Crystal	Symmetry	Functional	Remark	E_form [eV per atom]	experimental value
cubic Mg6SnS8	Fm-3m	PBEsol+D3	doubtful: it includes the strain energy of another functional's geometry	-1.4	-
Nb2AlN	R-3m	SevenNet-0 (machine-learned potential)	doubtful: it relaxed to a cell whose proportions differ from the given one's by over 8%	-0.8	-
ScZrSnC	P-6m2	HSE06	-	-0.9	-
corundum-type V2O3	R-3c	BLYP	doubtful: it includes the strain energy of another functional's geometry	-2.5	formation enthalpy -296 kcal/mol (298 K)
triclinic AlGaNP	P1	r²SCAN+D3(BJ)	-	-0.6	-
cubic CuAg3	Pm-3m	r²SCAN	-	0.1	-
Mo2IrNi	Pmmm	PBEsol	-	-0.2	-
rhombohedral ordered Cd0.8Zn0.2S0.2Te0.8	R3m	BLYP+D3(BJ)	doubtful: it includes the strain energy of another functional's geometry	-0.4	-
trigonal RbLaPbF6	P3	PBEsol	-	-3.2	-
monoclinic ordered Sn0.5Ge0.5Se0.5Te0.5	P2_1/m	r²SCAN	doubtful: it includes the strain energy of another functional's geometry	-0.2	-
monoclinic Na2MgTiTe4	P2/m	r²SCAN	-	-1.0	-
monoclinic ordered Au2ZrSe1.5S1.5	Cm	PBEsol	-	-0.7	-
rhombohedral InB4P5	R3m	HSE06	-	-0.2	-
CaBi2HfO6	R3	WC	-	-2.5	-
orthorhombic Ni2CuAl3	Cmmm	GAM	-	-0.5	-
tetragonal Pb4CdS3Se2	I4mm	PBEsol	-	-0.5	-
tetragonal Zr4AgAl3	I4/mmm	r²SCAN-L	-	-0.3	-
TiCuCoAl	F-43m	HSE06	doubtful: a missing or small moment may come from starting with too little spin, or none	-0.3	-
cubic Zr4CO3	Pm-3m	TM	-	-2.2	-
tetragonal LaGeAl3	I4mm	PET-MAD-S 1.6 (machine-learned potential)	-	-0.5	-
Pd5InSe	P4/mmm	vdW-DF3-opt1	doubtful: it includes the strain energy of another functional's geometry	-0.4	-
trigonal RbZnAlBr6	P312	PBEsol	-	-1.3	-
hexagonal Zr3N	P6_322	HSE06	-	-1.0	-
tetragonal NbTiSi	I4/mmm	mBEEF	-	-0.6	-